Calculated properties

[Cr(C3H2O4)2(H2O)2]⁻(aq), octahedral, quartet, ligand bound by 4 carboxyl O; ligand, in any protonation state: malonate by ωB97M-V/SMD//B3LYP-D4 with no outer waters → Cr partial atomic charge (IAO) 1.50 e, mean intrinsic atomic orbital charge per malonate ligand -1.41 e, average IAO charge per water ligand 0.16 e, intrinsic atomic orbital (IAO) charge of the most positive hydrogen 0.440 e, spin population on Cr 2.91
[Cr(H3SiO4)2(H2O)4]+ (solvent: water), octahedral, quartet, ligand bound by 2 O, protonated at O ×6; ligand, in any protonation state: silicate by ωB97M-V/SMD//B3LYP-D4 with no outer waters → Cr partial atomic charge (IAO) 1.55 e, mean intrinsic atomic orbital (IAO) charge per H3SiO4 ligand -0.57 e, average IAO charge per water ligand 0.15 e, intrinsic atomic orbital (IAO) charge of the most positive hydrogen 0.442 e, spin population on Cr 2.88